First-principles data

orthorhombic SnS in Pnma by revPBE => static relative permittivity 22 [measured: static permittivity = 32 (orthorhombic, distorted NaCl)]
monoclinic Bi3FeMo2O12 in C2/c by r2SCAN+U, with HSE06's ε∞ => static relative permittivity 26